r2SCAN predicts that Ru on Zr's site in monoclinic ZrO2 (P21/c) (remark: the spin is unsure) has an on-site magnetic moment of Ru in the -1 charge state, integrated over the PAW sphere of 0.88 μ_B. r2SCAN predicts that Ru on B's site in BN (F-43m) (remark: the spin is unsure) has an on-site magnetic moment of Ru in the 0 charge state, integrated over the PAW sphere of 0.60 μ_B, an on-site magnetic moment of Ru in the -1 charge state, integrated over the PAW sphere of 1.16 μ_B and an on-site magnetic moment of Ru in the -2 charge state, integrated over the PAW sphere of 1.67 μ_B. r2SCAN predicts that the point defect Ru_i in c-boron phosphide (remark: the spin is unsure; a lower state may be missing) has an on-site magnetic moment of Ru in the -1 charge state, integrated over the PAW sphere of 0.40 μ_B. r2SCAN predicts that the point defect Ru_i in wurtzite zinc oxide (P6_3mc) (remark: the spin is unsure; a lower state may be missing; this charge state isn't settled) has an on-site magnetic moment of Ru in the +4 charge state, integrated over the PAW sphere of 1.47 μ_B, an on-site magnetic moment of Ru in the +3 charge state, integrated over the PAW sphere of 0.79 μ_B, an on-site magnetic moment of Ru in the +1 charge state, integrated over the PAW sphere of 2.27 μ_B and an on-site magnetic moment of Ru in the 0 charge state, integrated over the PAW sphere of 1.63 μ_B. r2SCAN predicts that the point defect Ru_Al in GaAl7N8 (Cm) (an ordered alloy, on the 4b site with 4 N neighbours at a mean 1.89 Å) (remark: the spin is unsure) has an on-site magnetic moment of Ru in the +2 charge state, integrated over the PAW sphere of 0.65 μ_B, an on-site magnetic moment of Ru in the 0 charge state, integrated over the PAW sphere of 0.68 μ_B and an on-site magnetic moment of Ru in the -2 charge state, integrated over the PAW sphere of 2.15 μ_B. r2SCAN predicts that the point defect Ru_Si in 4H-silicon carbide (P6_3mc) (on the 2b site with 4 C neighbours at a mean 1.89 Å) (remark: the spin is unsure) has an on-site magnetic moment of Ru in the -1 charge state, integrated over the PAW sphere of 0.43 μ_B.